According to r2SCAN meta-GGA, SeTe3Ti2 (P3m1) (with the lattice vectors of Mo2SeTe3) has a density of electronic states g(E) within roughly 0.2 eV on either side of the Fermi level of 0.520 states/eV per atom.